| Crystal | Method | Remark | Distance to the closest Ru atom at the energetically most favorable site [Å] | Adatom z coordinate at its ground-state site, with the clean surface's topmost atom at z = 0 [Å] | Bader charge at the preferred adsorption site [e] | abs(m_s) of the adatom from Hirshfeld partitioning, lowest-energy adsorption site [Bohr magnetons] | hcp−fcc hollow-site energy difference [eV] |
|---|---|---|---|---|---|---|---|
| Y monomer on Ru(0001) | r2SCAN+rVV10 | - | 2.69 | 2.15 | 1.42 | 0.00 | -0.192 |
| W on Rh(111)-supported pseudomorphic bilayer Ru (one adatom) | PBEsol | the added element's arrangement is assumed | 2.34 | 1.73 | 0.46 | 0.00 | -0.556 |